formula	space group	method	result
Y5GaS5	No. 12	r²SCAN	n(Y 4d) per atom summed over filled states 1.9; n(Ga 4s) per atom summed over filled states 1.2; Ga 4s-band center vs. EF (occupied states) -5.90 eV; n(Ga 4p) per atom summed over filled states 2.6; Ga 4p-band center vs. EF (occupied states) -0.85 eV; n(S 3p) per atom summed over filled states 4.7
Rb2TiP2	No. 72	r2SCAN+rVV10	ΔE_hull 0.0 meV atom⁻¹; cohesive energy 3.54 eV/atom; density 2.98 g/cm3
NiCoPdS4	No. 74	r²SCAN	Ni 3d partial density of states at the Fermi level per eV per Ni atom 0.22; Co 3d partial density of states at the Fermi level per eV per Co atom 0.41; Pd 4d partial density of states at the Fermi level per eV per Pd atom 0.52; S 3p partial density of states at the Fermi level per eV per S atom 0.32
Sr2Mg3ZnSn4	P-4m2	r²SCAN	mean Bader basin volume V_Bader of Sr 22.2 Å^3; mean Bader basin volume V_Bader of Mg 8.0 Å^3; mean Bader basin volume V_Bader of Zn 21.6 Å^3; mean Bader basin volume V_Bader of Sn 45.1 Å^3
ordered Na0.5Li2.5Sn2	No. 160	r²SCAN	mean Bader basin volume V_Bader of Na 10.4 Å^3; mean Bader basin volume V_Bader of Li 4.3 Å^3; mean Bader basin volume V_Bader of Sn 47.7 Å^3
LaY5Ag4	No. 123	r²SCAN	N(EF) 0.80 per eV per atom
Ba2Be2PuO6	R-3m	r²SCAN	electron effective mass mn* (density of states) 4.0 m₀; conduction band effective density of states Nc at room temperature 2e+20 per cm³; energy offset of the next same-spin conduction band 0.64 eV; absolute energy difference between the majority- and minority-spin conduction band edges 1.07 eV; effective mass of a hole (m*h) 7.7 m₀; valence band DOS mass 13 m₀
ThZrF8	No. 14	r²SCAN	average electron effective mass 9.40 m₀